[PET-OMAD-S (machine-learned potential)] NbWMo2 in Imm2: B_0 = 243 GPa
[MS0] tetragonal potassium calcium antimonide (KCa4Sb3) in P4/mmm, tetragonal: conduction-band effective mass = 0.60 mₑ
[r²SCAN] rhombohedral manganese iron molybdenum oxide (Mn2FeMoO6) in R3, rhombohedral (remark: doubtful; without LO-TO splitting): highest Γ-point phonon frequency = 562 cm-1
[PET-MAD-S 1.6 (machine-learned potential)] tetragonal calcium silver indium sulfide (CaAg2InS4) in I-42m, tetragonal: single-crystal elastic constant C44 = 7.94 GPa, Hill-averaged Poisson ratio = 0.368
[rVV10] Zr2SSe2Te in P3m1, on the lattice of Ge2SSe2Te: lowest zone-centre optic mode frequency (negative when imaginary) = 22.52 cm-1
[PET-OMat-S (machine-learned potential)] tetragonal lithium chromium bromide (LiCrBr4) in I-4, tetragonal: highest phonon frequency at q = 0 for the cell used in the calculation = 327.3 cm-1
[MACE-MPA-0 (machine-learned potential)] Ti3Fe in Immm: arithmetic mean of the Voigt and Reuss shear moduli = 58.39 GPa, aggregate Young's modulus Y (VRH) = 155.5 GPa, Hill-averaged Poisson ratio = 0.332, longitudinal sound velocity v_l (polycrystalline) = 6.439 km/s, S-wave velocity of the polycrystalline material = 3.231 km/s, Debye temperature from elastic constants = 439.4 K
[BLYP] rhombohedral rubidium gold iodide (Rb2AuI) in R-3m, rhombohedral: average volume per atom = 52.7 A^3/atom
[PBE0] orthorhombic lithium iron bromide (LiFeBr4) in Cmmm, orthorhombic: highest phonon frequency at q = 0 for the cell used in the calculation = 347.8 cm-1
[r²SCAN] monoclinic lithium yttrium lutetium arsenide (Li6YLuAs4) in C2/m, monoclinic: lowest zone-centre optic mode frequency (negative when imaginary) = 84.84 cm-1
[PET-MAD-S 1.6 (machine-learned potential)] tetragonal cesium silver chloride (Cs5AgCl4) in I4/mmm, tetragonal, +1.6% strain applied along the [001] axis: lowest zone-centre optic mode frequency (negative when imaginary) = 17.58 cm-1
[PET-OMAD-S (machine-learned potential)] tetragonal In2AlP2As in I-4m2, tetragonal, under 3 GPa pressure: average volume per atom = 23.5 A^3/atom
[HSE12s] ZrTiPbO2 in Cmcm (remark: doubtful: the cell isn't fully relaxed): net magnetization = 0.24 Bohr magnetons per atom
[r²SCAN] trigonal GaBP2 in P3m1, trigonal, under uniaxial strain of +2% in the [1-100] direction, other dimensions fixed: computed min. direct gap = 1.113 eV
[PET-OMAD-S (machine-learned potential)] tetragonal Ti-Pt-Pd compound TiPt6Pd in P4/mmm, tetragonal, under 5 GPa pressure (remark: without LO-TO splitting): highest Γ-point phonon frequency = 214 cm-1
[HSE] monoclinic Cd3Zn2Se3STe in Cm, monoclinic, +1% strain applied along the [010] axis: computed E_g = 1.36 eV
[MS1] chalcopyrite MgSnAs2: average volume per atom = 28.0 A^3/atom
[HISS] rhombohedral sodium lithium gold carbide (Na2LiAu3C6) in R32, rhombohedral: B_0 = 41 GPa
[HSE] orthorhombic Sb2SiO5 in Cmc21, orthorhombic (remark: doubtful: it relaxed to a cell whose proportions differ from the given one's by over 8%): computed E_g = 4.36 eV
[Tersoff (force field)] GeSi2 in I-4m2, -3% biaxial strain in the (001) plane, other dimensions held: total energy per atom referenced to zero strain = 25.84 meV atom⁻¹, mean in-plane normal stress in the tension-positive convention = -7.046 GPa
[HSE] NbW in Cmmm: average volume per atom = 16.6 A^3/atom
[GGA-PBEsol] Sr2Ni2GaGe in P4mm: average volume per atom = 21.8 A^3/atom
[HSE] trigonal RbScGeBr6 in P312, trigonal: computed min. direct gap = 3.882 eV
[HSE] Ti3Zn2Cd in Cmmm: density of states within about 0.2 eV of the Fermi energy = 0.430 states/eV per atom, spin polarization around the Fermi energy = 17.84 %, highest spin moment of any atom = 0.997 μB